Task: estimate the r2SCAN meta-GGA result for a Zn atom (bonded to 5 O at 1.99 to 2.32 Å) in amorphous InGaZnO4 of low density (5.53 g/cm³) (defect-free, quenched sample 1) (remark: such values missed their lab check; a learned potential made the glass).
Answer: quadrupole coupling C_Q of ⁶⁷Zn 28.1 MHz and field-gradient asymmetry η 0.03